Calculated properties

r2SCAN on r2SCAN+rVV10 geometries predicts that a surface Mo atom (bonded to 10 Mo, and to 2 N of the adsorbate; level with the adsorbate-free surface's top heavy atom; one of 2 alike) beside reacted N2O (split into N2 (on Mo) and O (on Mo)) on bare Mo(110) (coverage 0.89 per nm²) (remark: other products may be lower) has a Bader charge on Mo in the ground state of 0.34 e and a Mo Bader charge (core-hole state, incl. hole charge) of -0.09 e.